Calculated properties

Formula	System	Method	Remark	Result
reaction cyclo[C(CH3)(NCH3)N(CH3)SiH2]* → SiH2N(C(CH3)(NCH3))(CH3)* on Ni/Si-terminated NiSi(010) (axes b < a < c)	-	optB88-vdW//rev-vdW-DF2	not checked against measurements; a bond is so stretched that an adsorbate may be little more than its pieces	energy change of the surface reaction, each species adsorbed on its own -0.96 eV
breakdown of Al(CH3)F already adsorbed on Al/Ru-terminated RuAl(110) into AlF* and CH3*	-	RPBE//rev-vdW-DF2	this method puts whole depositions too far uphill	energy change of the surface reaction, each species adsorbed on its own -0.10 eV
ZrO2 (amorphous)	reaction Zr-O + H2S → Zr-SH + H-O of one molecule with one Zr-O bond, lowest of all such bonds tested	r²SCAN+rVV10	this method missed its lab check on reaction energies; a learned potential made the glass; the search is unsure in glasses with a metal	reaction energy ΔE referenced to the isolated molecule and the bare glass, negative if favorable 0.24 eV
cyclo[C(O)CHCH2CHCHCHCHCH]* + O* → cyclo[C(O)CCH2CHCHCHCHCH]* + OH* on Rh(100)	-	r²SCAN+rVV10//rev-vdW-DF2	not checked against measurements	energy change of the surface reaction, each species adsorbed on its own 0.51 eV